{"compound": "Ca4FeO5", "space_group": "C2/m", "method": "r2SCAN+U", "effective electron mass at 6° to the [10−1] direction [mₑ]": 0.74, "effective electron mass at 20° to the [101] direction [mₑ]": 1.0, "electron effective mass along [010] [mₑ]": 1.7}
{"compound": "K2RaIrO4", "space_group": "I-4m2", "method": "DFT-r2SCAN", "electron effective mass in the ab plane [mₑ]": 4.0, "effective mass of electrons along the crystallographic c axis [mₑ]": 13}
{"compound": "Cd3(TeO3)2Br2", "space_group": "C2/m", "method": "r2SCAN+rVV10", "effective electron mass at 3° to the [101] direction [mₑ]": 0.32, "effective electron mass at 13° to the [10−1] direction [mₑ]": 0.98, "electron effective mass along [010] [mₑ]": 1.1}
{"compound": "Cd2SnBr6", "space_group": "C2/m", "method": "r2SCAN+rVV10", "electron effective mass along [010] [mₑ]": 0.40, "effective mass of electrons along the crystallographic c axis [mₑ]": 0.55, "electron effective mass perpendicular to the bc plane [mₑ]": 1.0}